{"formula": "the gas-phase ligand exchange NbH3F2 + BH3 → NbH4F + BH2F", "xc": "ωB97X-D3(BJ)", "length of the newly formed Nb–H bond in the first product [angstrom]": 1.70, "Mayer bond order of the new Nb-H bond in the first product": 0.95, "Hirshfeld charge of Nb in the first product [e]": 0.75, "B-F distance (new bond, second product) [angstrom]": 1.32, "MBO(B–F) for the new bond in the second product": 1.21, "Hirshfeld charge on B in the second product [e]": 0.26}